Compound & Case & Method & Remark & Result \\
\hline
F⁻-promoted aqueous Si-Si hydrolysis in Si(SiH$_3$)F$_2$-SiH$_3$ (Si cluster model) & extra explicit waters: 3, etchant: 1 M, mechanism: associative & PBE0-D3(BJ)/SMD//B3LYP-D4 & this method missed its lab check & free energy of the pre-reaction complex with respect to the isolated reactants at 25 °C 29.5 kJ/mol; Gibbs activation energy ΔG‡ of TS1 measured from the separate reactants (2 H transfers with formation of the Si-O bond, 25 °C) 36.9 kJ/mol; ΔG of the first intermediate (adduct) vs. separated reactants at 25 °C 8.0 kJ/mol; G$_{rel}$ of the second TS (Si–Si bond rupture, 25 °C, zero at the isolated reactants) 54.2 kJ/mol; Gibbs free energy change at 25 °C from the separated reactants to the second intermediate, with the bond broken and a new group bonded to the central atom 41.5 kJ/mol; ΔG of the product complex vs. separated reactants (25 °C) -86.7 kJ/mol \\
the aqueous cleavage of the Si-Si bond of Si(SiH3)2(OH)-SiH3 (a cluster model of silicon) by water (helped by ethylenediamine) & 3 further explicit waters, etchant at 1 mol/L, associative path & r2SCAN-D4/SMD//B3LYP-D4 & this method missed its lab check & free energy of the pre-reaction complex with respect to the isolated reactants at 25 °C -6.2 kJ/mol; relative Gibbs energy of TS1 (Si-O bond forming and H transfer, 25 °C, separated reactants taken as zero) 36.4 kJ/mol; ΔG of the first intermediate (adduct) vs. separated reactants at 25 °C 25.3 kJ/mol; Gibbs free energy of TS2 (Si–Si cleavage and H transfer) relative to the separated reactants at 25 °C 31.3 kJ/mol; Gibbs free energy change at 25 °C from the separated reactants to the second intermediate, with the bond broken and a new group bonded to the central atom 16.3 kJ/mol; TS3 free energy referenced to the free reactants (H transfer, 25 °C) 13.8 kJ/mol \\
water-induced Si–Ge bond scission in aqueous Si(GeH$_3$)F$_2$-GeH$_3$ (a molecular model of SiGe) & model with 3 extra explicit waters, reacting associatively in pure water & PBE0-D3(BJ)/SMD//B3LYP-D4 & this method missed its lab check & free energy of the pre-reaction complex with respect to the isolated reactants at 25 °C 23.3 kJ/mol; Gibbs activation energy ΔG‡ of TS1 measured from the separate reactants (2 H transfers with formation of the Si-O bond, 25 °C) 48.0 kJ/mol; ΔG of the first intermediate (adduct) vs. separated reactants at 25 °C 28.1 kJ/mol; ΔG of TS2 vs. separated reactants (Si–Ge cleavage, 25 °C) 61.9 kJ/mol; Gibbs free energy change at 25 °C from the separated reactants to the second intermediate, with the bond broken and a new group bonded to the central atom 41.4 kJ/mol; ΔG of the product complex vs. separated reactants (25 °C) -75.3 kJ/mol \\
the aqueous cleavage of the Si-O bond of SiF3-OB(OH)2 (a cluster model of borosilicate glass) by HF2⁻ & 3 further explicit waters, etchant at 1 mol/L, associative path & ωB97M-V/C-PCM//B3LYP-D4 & this method missed its lab check & free energy of the pre-reaction complex with respect to the isolated reactants at 25 °C 16.6 kJ/mol; ΔG of the first intermediate (adduct) vs. separated reactants at 25 °C -29.7 kJ/mol; Gibbs free energy ΔG at 25 °C of the second transition state, in which the Si–O bond forms and hydrogen is transferred, referenced to infinitely separated reactants -10.7 kJ/mol; G(INT2, adduct) − G(separated reactants) at 25 °C -21.4 kJ/mol; TS3 Gibbs energy vs. free reactants (2 H transfers, 25 °C) -16.6 kJ/mol; G(INT3, adduct) − G(separated reactants) at 25 °C -25.3 kJ/mol \\